{"compound": "AgCrSnS4", "space_group": "Imma", "method": "DFT (r2SCAN)", "bulk over shear modulus": 2.54, "longitudinal sound speed [km/s]": 5.06, "transverse sound speed [km/s]": 2.57, "mean sound speed [km/s]": 2.88, "Debye temperature [K]": 313, "minimum lattice thermal conductivity [W/(m K)]": 0.76}
{"compound": "triclinic ZnAuF5", "space_group": "P-1", "method": "DFT (r2SCAN)", "electron density of states mass [m_e]": 5.0, "effective density of conduction states at 300 K [per cm³]": 2.8e+20, "distance to the next conduction band [eV]": 3.99, "hole mass [m_e]": 2.2, "hole density of states mass [m_e]": 3.2, "effective density of valence states at 300 K [per cm³]": 1.5e+20}
{"compound": "monoclinic MnHPO3", "space_group": "P21/c", "method": "hybrid DFT (HSE06)", "calculated band gap [eV]": 5.71}
{"compound": "orthorhombic Ba2Pb2YCu3O8", "space_group": "P2221", "method": "r2SCAN+U", "electrons per atom (filled shells, Y 4d)": 1.2, "band centre from the valence band top (filled shells, Y 4d) [eV]": -3.53, "electrons per atom (filled shells, Cu 3d)": 9.4, "band centre from the valence band top (filled shells, Cu 3d) [eV]": -3.46, "electrons per atom (filled shells, O 2p)": 5.1, "band centre from the valence band top (filled shells, O 2p) [eV]": -2.61}
{"compound": "CaIn5Al", "space_group": "P4/mmm", "method": "DFT (r2SCAN)", "shear modulus [GPa]": 15.7, "Young's modulus [GPa]": 42.1, "Poisson ratio": 0.34, "density [g/cm³]": 5.94, "hydrostatic bulk modulus [GPa]": 44.5, "universal anisotropy index": 0.16}
{"compound": "CsKPtP2", "space_group": "Cmcm", "method": "hybrid DFT (HSE06)", "calculated least direct gap [eV]": 1.61, "calculated band gap with spin-orbit coupling [eV]": 1.48, "calculated least direct gap with spin-orbit coupling [eV]": 1.59}
{"compound": "monoclinic Pd6Zn2Bi", "space_group": "C2/m", "method": "DFT (r2SCAN)", "volume [Å³ per atom]": 16.1}
{"compound": "CsCuCoBr5", "space_group": "P-1", "method": "r2SCAN+U+rVV10", "electrons per atom (filled shells, Cs 5p)": 6.0, "band centre from the valence band top (filled shells, Cs 5p) [eV]": -7.17, "electrons per atom (filled shells, Cu 3d)": 9.5, "band centre from the valence band top (filled shells, Cu 3d) [eV]": -2.38, "electrons per atom (filled shells, Co 3d)": 7.3, "band centre from the valence band top (filled shells, Co 3d) [eV]": -3.88}
{"compound": "orthorhombic La2Au5Al5", "space_group": "Pmmm", "method": "DFT (r2SCAN)", "bulk modulus [GPa]": 110}
{"compound": "trigonal Ti6O", "space_group": "P-31m", "method": "DFT (r2SCAN)", "electrons per atom (filled shells, Ti 3d)": 2.9, "band centre from the Fermi level (filled shells, Ti 3d) [eV]": -1.36, "electrons per atom (filled shells, O 2p)": 4.9, "band centre from the Fermi level (filled shells, O 2p) [eV]": -7.47}
{"compound": "Zr6NbRh5", "space_group": "Immm", "method": "DFT (r2SCAN)", "electrons per atom (filled shells, Zr 4d)": 2.9, "band centre from the Fermi level (filled shells, Zr 4d) [eV]": -2.68, "electrons per atom (filled shells, Nb 4d)": 4.6, "band centre from the Fermi level (filled shells, Nb 4d) [eV]": -1.46, "electrons per atom (filled shells, Rh 4d)": 8.3, "band centre from the Fermi level (filled shells, Rh 4d) [eV]": -3.21}
{"compound": "rhombohedral Rb2Hf3OF12", "space_group": "R-3m", "method": "DFT (r2SCAN)", "shear modulus [GPa]": 37.3, "Young's modulus [GPa]": 94.1, "Poisson ratio": 0.26, "density [g/cm³]": 6.20, "hydrostatic bulk modulus [GPa]": 58.9, "universal anisotropy index": 1.3}
{"compound": "triclinic Zr7O11N2", "space_group": "P1", "method": "DFT (r2SCAN)", "mean electron mass [electron masses]": 7.90}
{"compound": "hexagonal AmCl3", "space_group": "P63/m", "method": "DFT (r2SCAN)", "field gradient Vzz (Cl) [×10²¹ V/m²]": -5.21, "field gradient's asymmetry (Cl)": 0.73, "quadrupole coupling size (Cl) [MHz]": 10.3, "highest NQR line (Cl) [MHz]": 5.58}
{"compound": "LiBSe2", "space_group": "I-42d", "method": "hybrid DFT (HSE06)", "calculated band gap [eV]": 2.83}
{"compound": "tetragonal SrAuZn2In", "space_group": "I4mm", "method": "DFT (r2SCAN)", "electrons per atom (filled shells, In 5p)": 3.2, "band centre from the Fermi level (filled shells, In 5p) [eV]": -2.26}